First-principles data

Ta3MoNi2 (Fmm2), (110) surface, no spin | r2SCAN | surface formation energy: 2.92 J/m2
N8Sc4Ti3W (Pmmn, #59), (001) slab | r2SCAN | surface formation energy: 1.89 J/m2
SbSeBr (antimony selenide bromide) (P2_1/m, #11), (20-1) slab | r2SCAN+D4 | surface formation energy: 0.18 J/m2
Ga3InSb4 (Pmn2_1, #31), (110) slab | r2SCAN | surface formation energy: 0.45 J/m2
Mo3Ni20B6 (Imm2), (001) surface, no spin | r2SCAN | surface formation energy: 2.61 J/m2
Mg2InGaI6 (P21/m), (10-3) surface | r2SCAN+rVV10 | surface formation energy: 0.20 J/m2
Ca6HfO32Sc15Th2 (Pm, #6), (001) slab | r2SCAN | surface formation energy: 1.03 J/m2
LiNiSn (Pmmn), (011) surface, no spin | r2SCAN | surface formation energy: 0.65 J/m2
B4C4Nb2Ti3 (R-3m, #166), (0001) slab | PBEsol | surface formation energy: 1.92 J/m2
alpha-strontium metasilicate, (100) slab | r2SCAN | surface formation energy: 0.88 J/m2
Na2BiSbO6 (R3), (0001) surface | r2SCAN | surface formation energy: 0.34 J/m2
N5Sc4Zr (I4/m, #87), (001) slab | r2SCAN+rVV10 | surface formation energy: 1.68 J/m2
Bi2O2Te (bismuth oxytelluride) (I4/mmm, #139), (116) slab | r2SCAN+D4 | surface formation energy: 0.55 J/m2
AlCrTa2O8 (Cmm2), (010) surface | r2SCAN | surface formation energy: 1.12 J/m2
AgCs2F3H2I2 (C2, #5), (15-1) slab | r2SCAN+rVV10 | surface formation energy: 0.20 J/m2
InLiMg2Te4 (I-4, #82), (102) slab | r2SCAN+rVV10 | surface formation energy: 0.46 J/m2